DFT results

At the MACE-MPA-0+D3(BJ) (machine-learned potential) level, rhombohedral Al2Ga2In3ScO12 [R3, no. 146] shows an elastic Debye temperature of 566.8 K.

At the PET-OMAD-S (machine-learned potential) level, rhombohedral Mg8TeS3Se4 [R-3m, no. 166] shows an elastic Debye temperature of 403.0 K.

According to SevenNet-0+D3(BJ) (machine-learned potential), monoclinic TiHfPbCaO6 [Pm, no. 6] has an elastic Debye temperature of 365.1 K.

At the SevenNet-0 (machine-learned potential) level, orthorhombic In3PAsSb [Imm2, no. 44] shows an elastic Debye temperature of 181.1 K.

According to MACE-MPA-0+D3(BJ) (machine-learned potential), monoclinic BaNCSI [P21/m, no. 11] has an elastic Debye temperature of 181.5 K.

At the PET-OMat-S (machine-learned potential) level, tetragonal Te5Se3 [I4/mmm, no. 139] shows an elastic Debye temperature of 159.9 K.

At the MACE-MPA-0 (machine-learned potential) level, orthorhombic Mg3CdO4 [Amm2, no. 38] shows an elastic Debye temperature of 401.0 K.

At the SevenNet-0 (machine-learned potential) level, PdSeS [P213] shows an elastic Debye temperature of 134.6 K.

According to EAM (force field), trigonal AuMo2 [P-3m1, no. 164] has an elastic Debye temperature of 322.2 K.

According to rigid-ion Morse (force field), cubic SnTiSrBaO6 [F-43m, no. 216] has an elastic Debye temperature of 537.4 K.

At the MACE-MPA-0 (machine-learned potential) level, tetragonal TaRbCs2O8 [I-42m, no. 121] shows an elastic Debye temperature of 216.3 K.

At the DFT-PBE level, tetragonal Pd2ScNa [P4/mmm, no. 123] shows an elastic Debye temperature of 236.6 K.

According to PET-OMat-S (machine-learned potential), tetragonal Mn2PdNi [I4/mmm, no. 139] (remark: not the ground state) has an elastic Debye temperature of 323.4 K.

At the DFT-PBEsol level, hexagonal Ni2AsBi [P-6m2, no. 187] shows an elastic Debye temperature of 241.8 K.

At the MACE-MPA-0 (machine-learned potential) level, MgSiO3 [C2/m] shows an elastic Debye temperature of 757.0 K. As measured, MgSiO3 (enstatite, Pbca) has a Debye temperature of 731 K (298 K, from elastic constants, from room-temperature elastic moduli).

According to DFT-PBEsol, monoclinic MgCaO4 [P21/c, no. 14] has an elastic Debye temperature of 543.6 K.

According to SevenNet-l3i5 (machine-learned potential), HfTiN2 [P4/mmm] has an elastic Debye temperature of 551.8 K.

At the DFT-PBEsol level, L12 PdCo3 shows an elastic Debye temperature of 478.2 K.

At the DFT-r2SCAN level, tetragonal La3TeS2 [I4/mmm, no. 139] shows an elastic Debye temperature of 264.3 K.

According to SevenNet-0 (machine-learned potential), KLi4TaO5 [P-1] has an elastic Debye temperature of 447.4 K.

At the DFT (LDA) level, rhombohedral Sn2RbKO3 [R-3m, no. 166] shows an elastic Debye temperature of 276.1 K.

At the PET-OMat-S (machine-learned potential) level, tetragonal PdIr [P4/mmm, no. 123] shows an elastic Debye temperature of 357.7 K.

According to MACE-MPA-0 (machine-learned potential), rhombohedral BiAlSc2O6 [R3, no. 146] has an elastic Debye temperature of 502.0 K.

At the DFT-PBEsol level, orthorhombic MoTa2CN2 [Amm2, no. 38] shows an elastic Debye temperature of 572.9 K.